Simulation summary

Ca$_7$Zn$_4$Ga$_4$ (Immm, no. 71) by r2SCAN+rVV10 -> net magnetization 0.00 Bohr magnetons per atom
Na$_7$Ag (Fm$\bar{3}$m, no. 225) by r2SCAN -> net magnetization 0.00 Bohr magnetons per atom
Be2P2Se6 (R-3) by r2SCAN+rVV10 -> net magnetization 0.00 Bohr magnetons per atom
K$_2$SrMgI$_6$ (Cmc2$_1$, no. 36) by r2SCAN -> net magnetization 0.00 Bohr magnetons per atom
KPt$_5$(CN)$_{11}$ (P1, no. 1) by r2SCAN -> net magnetization 0.00 Bohr magnetons per atom
AlTi$_4$N$_3$ MAX phase by PBEsol -> net magnetization 0.00 Bohr magnetons per atom
Ti$_2$Os (P$\bar{3}$m1, no. 164) by r2SCAN -> net magnetization 0.42 Bohr magnetons per atom
Li2SrTa2O7 (I4/mmm) by r2SCAN -> net magnetization 0.00 Bohr magnetons per atom